Calculated properties

amorphous SiO₂ with a methylated surface, used as a model of SiOCH, having 2.8 Si-CH₃ and 1.4 OH per square nanometer, reaction O-H* + HfCp2Cl2 → O-Hf(C5H5)Cl2* + CpH (HfCp2Cl2 = dichlorobis(cyclopentadienyl)hafnium), lateral cell area 1.45 nm², under 10 Pa of gas; transition-state theory on HSE06-D3(BJ)//r²SCAN+rVV10 (remark: r2SCAN+rVV10 missed its lab check on sticking probabilities; a lower path may exist; one patch of a glass that a learned potential made; the slab may have a lower form; with estimated vibrations); log10(k/s⁻¹) from the adsorbed state at 250 °C: -0.4